HSE06@PBE predicts that a sheet of LaBiO2I2 in P4mm (1 layer) has a calculated band gap Eg of 2.46 eV.
GGA-PBE gives the (010) face of SnSi2CGe2 in Imm2, #44 (5.8 Å thick film) a work function Φ of 4.84 eV.
HSE06@PBE gives the (001) face of rocksalt sodium bromide (12.1 Å thick film) a calculated band gap Eg of 5.28 eV. In the lab, bulk NaBr (Fm-3m) shows a band gap of 7.7 eV (single crystal).
GGA-PBE gives a (110) film of HfRu (about 9 Å thick, with Al for the outermost Hf) a ⟨dNN⟩ of 2.638 Å, a distance between the outermost atomic planes of 6.550 Å and a shortest interatomic distance between a substituted site and the remainder of the film of 2.642 Å.
r2SCAN+D3(BJ) predicts that a sheet of SnZnSe2 in R3m (1 layer) (remark: doubtful) has an electron affinity of 4.98 eV.
GGA-PBE gives Al3NSb2 in P3m1, #156 a mean atomic volume of 22.9 Å³ per atom.
r²SCAN predicts that titanium monosilicide (TiSi) in Cmmm, #65 has a cell parameter a of 3.636 Å, a lattice constant b of 4.179 Å, a lattice parameter c of 3.799 Å, a mass per unit volume of 4.370 g/cc, a ⟨dNN⟩ of 2.629 Å and a shortest interatomic distance of 2.629 Å. Experiment gives TiSi (FeB type, Pnma) a density of 4.34 g/cm³.
r²SCAN predicts that the (0001) face of hcp nickel in P63/mmc, #194 (16.1 Å thick film) has a calculated band gap Eg of 0.00 eV. As measured, bulk Ni (Fm-3m) has a band gap of 0 eV (a metal, no gap).
PET-OMat-S+D3(BJ) (machine-learned potential) predicts that GaAsP2 in Cm, #8 has a softest optical mode frequency at q = 0 (negative if unstable) of 70.01 cm^-1.
WC predicts that a (11-20)-oriented slab of YGa2 (ca. 13 Å thick, outermost gallium exchanged for lithium) has a DOS within ~0.2 eV of EF of 0.800 states/eV per atom.
PBEsol+D3(BJ) gives a two-dimensional crystal of 2H-tin(IV) sulfide in P-3m1, #164 (number of layers: 3) a calculated band gap Eg of 1.41 eV. Measurements on SnS2 (P-3m1) find a band gap of 2.27 eV (monolayer).
PBE+D3(BJ) gives a two-dimensional crystal of CdI2-type nickel dioxide (number of layers: 4) a cleavage energy of 0.34 J/m2.